We ran r2SCAN on CaScS2F in P4/nmm (at 600 K) and found that its intragranular κ_lat along the a axis (grain size 100 nm) is 3.5 W m⁻¹ K⁻¹, its b-axis κph within one 100 nm crystallite is 3.5 W m⁻¹ K⁻¹ and its phonon thermal conductivity in the c direction inside one 100 nm grain is 1.5 W m⁻¹ K⁻¹.
When chalcopyrite CuGaSe2 (temperature: 300 K) is calculated with r2SCAN, the upper cut-off frequency enclosing 50% of the integrated spectral thermal conductivity κ(ω) is 27 1/cm and the upper cut-off frequency enclosing 90% of the integrated spectral thermal conductivity κ(ω) is 73 1/cm.
When hexagonal Ba3Mn2HfO9 in P6_3/mmc, No. 194 (temperature: 300 K) is calculated with r2SCAN+U, the median phonon MFP for thermal transport is 75 nm, the thermal-conductivity-weighted median phonon group velocity is 3.1 km/s and the median relaxation time τ of the heat carriers is 16 ps.
We ran r2SCAN on cubic Mg8Pt4B in Fd-3m, No. 227 (remark: without LO-TO splitting) and found that its maximum zone-center phonon frequency (no LO-TO splitting) is 505 1/cm.
We ran r2SCAN+SOC on electrons in alpha'-Sr2SiO4 in Pnma and found that its thermoelectric power at 900 K and a carrier density of 1e+18 cm⁻³ is -534 μV/K, its thermoelectric power at 900 K and a carrier density of 1e+19 cm⁻³ is -338 μV/K and its thermoelectric power at 900 K and a carrier density of 1e+20 cm⁻³ is -156 μV/K.
We ran r2SCAN+rVV10 on rhombohedral ScSbSe3 in R3m, No. 160 and found that its distance between the nearest scandium and selenium atoms is 2.63 Å and its distance between the nearest antimony and selenium atoms is 2.75 Å.
We ran r2SCAN+rVV10 on tetragonal ordered CdTe0.2S0.8 in I-4m2, No. 119 and found that its mass-specific heat capacity at 300 K is 0.287 J/g·K.
When orthorhombic AgHg2BS4 in Pmn2_1, No. 31 is calculated with r2SCAN+SOC (remark: The undoped crystal's own electrons and holes change the coefficient by 10 μV/K or more up to 10¹⁸ per cm³ at 900 K, and the second set's often at heavier doping and lower temperature too. Those values hang on the gap, and on giving electrons and holes the same relaxation time. r2SCAN usually makes a gap too narrow. HSE06 gives these bands a gap of 1.63 eV), the intrinsic a-axis conductivity normalised by the relaxation time τ at 600 K is 0.00043 ×10¹⁸ per Ω m s, the intrinsic a-axis conductivity normalised by the relaxation time τ at 900 K is 0.019 ×10¹⁸ per Ω m s, the b-axis electrical conductivity per relaxation time σ/τ of the undoped material at 600 K is 0.00039 ×10¹⁸ per Ω m s, the b-axis electrical conductivity per relaxation time σ/τ of the undoped material at 900 K is 0.018 ×10¹⁸ per Ω m s, the intrinsic σ/τ along c at 600 K is 0.00053 ×10¹⁸ per Ω m s and the intrinsic σ/τ along c at 900 K is 0.024 ×10¹⁸ per Ω m s.